Hf1 O2 (space group Pca2<sub>1</sub>), Hf-site vacancy (V<sub>Hf</sub>), net spin 1 μB at charge -1 and 0 μB at charge -2
functional: hybrid DFT (HSE06)
remark: the carrier changes its orbital on the way; from an extrapolated curve; such barriers missed their lab check, and real ones can be far lower
ΔE<sub>b</sub> for hole capture, q = -2 (classical, from potential energy curves along the configuration coordinate): 0.03 eV